First-principles data

derived from first-order quasi-harmonic phonons in HSE06 (with r²SCAN's k-mesh correction) predicts that LiBC (P63/mmc) has a thermoelastic relaxation strength at 300 K (HSE06) of 10.33 parts per thousand.